Computed values

AuIrS2 (space group R-3m), -2% uniaxial strain along [0001] by PET-OMAD-S+D3(BJ) (machine-learned potential) → E_strain 6.087 meV per atom, stress along the uniaxial loading direction (positive for tension) -5.367 GPa